At the hybrid DFT (HSE06) level, the N–In complex (N_O–In_Sn) in tetragonal SnO shows a net magnetic moment of the defect with charge 0 of 0 Bohr magnetons, a net magnetic moment of the defect with charge -1 of 1 Bohr magnetons and a net magnetic moment of the defect with charge -2 of 0 Bohr magnetons. According to hybrid DFT (HSE06), the vacancy–C complex (V_O–C_Si) in alpha-quartz SiO₂ (No. 154) has a binding energy (energy cost of separating the pair) for C_Si⁰ + V_O⁻¹ → (C_Si-V_O)⁻¹ of 1.70 eV. At the hybrid DFT (HSE06) level, Mg vacancy in YMgInS4 (Imma) (remark: further charges may be stable) shows a (+4/+2) CTL above the VBM of 0.06 eV, a (+4/+2) CTL below the CBM of 1.66 eV, a (+2/0) CTL above the VBM of 0.67 eV, a (+2/0) CTL below the CBM of 1.05 eV, a (0/−2) CTL above the VBM of 1.39 eV and a (0/−2) CTL below the CBM of 0.33 eV. At the r²SCAN with HSE06 band edges level, S incorporated on the Ge sublattice in zinc-blende Ge₀.₅Si₀.₅ (remark: further charges may be stable) shows a (+2/+1) CTL above the VBM of 0.25 eV, a (+2/+1) CTL below the CBM of 0.85 eV, a (+1/0) CTL above the VBM of 0.73 eV and a donor ionization energy (+1/0) of 0.37 eV. According to hybrid DFT (HSE06), the vacancy–Nb complex (V_Zr–Nb_Zr) in baddeleyite (ZrO₂) (remark: v_Zr can rearrange into a lower defect) has a binding energy (energy cost of separating the pair) for Fermi energy at mid-gap of 1.19 eV and a binding energy (energy cost of separating the pair) for Fermi energy at the conduction band edge of -0.44 eV. According to DFT (r2SCAN), the monoclinic V₃S₄ (100) surface (No. 12) (top layer half a plane of V, then S) has a mean tensile surface stress (τ11 + τ22)/2 of -0.4 N/m. According to hybrid DFT (HSE06), a random alloy of SrW0.25Mo0.75O4 (I41/a) has a computed band-gap energy (incl. SOC) of 5.31 eV and a computed bowing parameter b of the energy gap of 0.73 eV. According to r²SCAN+rVV10 with HSE06 band edges, N incorporated on the Se sublattice in triclinic CsSnSe₃ (No. 2) (Wyckoff 2i, x = 0.19, y = 0.62, z = 0.61, growth conditions giving the defect its lowest formation energy) has a defect formation energy of the +3 charge state for EF at the valence band edge of 2.92 eV, a defect formation energy of the +2 charge state for EF at the valence band edge of 2.57 eV, a defect formation energy of the 0 charge state for EF at the valence band edge of 3.36 eV and a defect formation energy of the -1 charge state for EF at the valence band edge of 4.87 eV. At the r²SCAN+rVV10 with HSE06 band edges level, Tb incorporated on the Te sublattice in rhombohedral Sn₃TeSe₈ (No. 166) (in the growth environment that most promotes this defect) (remark: further charges may be stable) shows a defect formation energy of the +1 charge state for EF at the valence band edge of 1.72 eV and a defect formation energy of the -1 charge state for EF at the valence band edge of 1.36 eV. At the r²SCAN with HSE06 band edges level, Li incorporated on the Zn sublattice in tetragonal ZnCN₂ (No. 122) (reservoirs: phases into which the host would decompose) (remark: further charges may be stable) shows an E_form (EF at midgap) of 0.72 eV. According to r²SCAN+rVV10, the (101) surface of Ba3Al2As4 (Pnma) (ending in 2 Ba over BaAs, from the bulk band edges) has an electron affinity (EA) of 1.47 eV. According to DFT (r2SCAN), the beta′-AgZn (111) surface (No. 221) (top layer Zn, then Ag) has a vacuum work function of 4.25 eV. At the DFT (r2SCAN) level, the rhombohedral ScGa(BO₃)₂ (10-11) surface (No. 148) (top layer half a plane of Ga, then O) shows a surface relaxation Δz of the outer Ga atoms (relative to the slab center, outward positive) of -0.29 Å. At the DFT (r2SCAN) level, dilute B incorporated on the C sublattice in hexagonal Mo₂Ga₂C (No. 194) (remark: with a chemical potential of -0.13 eV for the replaced atom) shows a solution enthalpy referenced to the pure solute element of -0.53 eV. According to DFT (r2SCAN), a dilute Se impurity in 4H hexagonal Ag (remark: it replaces Ag) has a solution enthalpy referenced to the pure solute element of 0.02 eV, an E_sol at the solubility limit of 0.42 eV and a volume difference relative to the pure host of 4.8 Å³ per solute atom. According to CCSD(T) embedded in RPA+, diffusion of S-site N via S vacancies in bulk 2H-MoS₂ (q = -1, unpaired electrons: 2) (remark: The program warned of gap_may_close, lost_moment and saved_state_not_lowest; The region's orbitals weren't clearly set apart from the rest in both structures, so the two regions may not be alike; The program warned of embedding_open_shell_cut, embedding_orbital_count_uncertain, gap_may_close and lost_moment; this method missed its lab check) has a migration energy within the (0 0 1) plane of 2.57 eV.